DFT results

| crystal | space group | system | experimental value | theory | net spin moment [μB per atom] |
|---|---|---|---|---|---|
| Ti2V2Mn2FeCo | P4mm | - | - | PBEsol | 0.08 |
| Ru-Co-Ni-Al compound Ru2CoNiAl2 | P2/m | - | - | PBE | 0.15 |
| face-centered cubic Ni | - | - | saturation moment per atom 0.606 μB (at absolute zero) | PBEsol | 0.61 |
| VSnSe4 (vanadium tin selenide) | C2/m | two-dimensional structure, 2 layers | - | PBEsol | 0.11 |
| TaTiO4 | Cmmm | - | - | PBE | 0.11 |
| Fe-Pt-Pd compound Fe2PtPd | Pmmm | - | - | PBEsol | 1.61 |
| CuCrAsBr | R3m | - | - | PBE | 0.75 |
| EuCo2Si2 (europium cobalt silicide) | I4/mmm | (101) facet, 3.6 Å film | - | PBE | 1.34 |